hydroxylated monoclinic HfO2(-111), with 2.3 terminal OH and 2.3 bridging OH per nm², band of the antisymmetric Hf-O stretch of OH bonded to two Hf (mixed with the Hf-F stretch of F bonded to Hf and W; one mode per cell) at the reacting site after the step O-H* + WF6 → O-WF5* + HF, 1.3 nm² cell; DFT-PBEsol (remark: such values missed their lab check in r2SCAN+rVV10; other bonds also changed, which the equation doesn't show; the product may have lower forms; less sure, as it couples to atoms that were held); harmonic frequency 412 cm⁻¹
H-terminated Si(110) (apart from the reaction site), band of the Si-H stretch of SiH bonded to Ge and two Si (one mode per cell) beside the reacting site before the step SiH2Cl2(g) → SiHCl2* + H* (at two bonded surface atoms (bare Ge and bare Ge)), supercell cross-section 1.3 nm²; r2SCAN+rVV10; harmonic frequency 2129 cm⁻¹; band position with Morse anharmonic correction 2049 cm⁻¹; harmonic frequency with H replaced by D 1531 cm⁻¹
α-cristobalite SiO$_2$(101) with a single-silanol density of 4.9 nm⁻², band of the O-H stretch of hydrogen-bonded OH bonded to Si (one mode per cell) at the reacting site after the step O-SiMe3* + AlCl3 → O-AlCl2* + SiMe3Cl (earlier: SiMe3(NMe2) binds at O-H and loses NMe2 as HNMe2), supercell cross-section 1.6 nm²; rev-vdW-DF2 (remark: such values missed their lab check in r2SCAN+rVV10; the product may have lower forms); harmonic frequency 3464 cm⁻¹
hydroxylated α-Al$_2$O$_3$(0001) (15.3 bridging OH/nm²), band of the bend of OH bonded to two Al (the 3rd highest in wavenumber of 3 such; 2 modes per cell) at the reacting site after the step Ru(dmbd)(CO)3 → Ru(dmbd)(CO)2* + CO (dmbd = 2,3-dimethylbutadiene), supercell cross-section 1.4 nm²; r2SCAN+rVV10 (remark: such values missed their lab check in r2SCAN+rVV10; the product may have lower forms; less sure, as it couples to atoms that were held); intensity-weighted harmonic frequency ΣI_iω_i/ΣI_i 778 cm⁻¹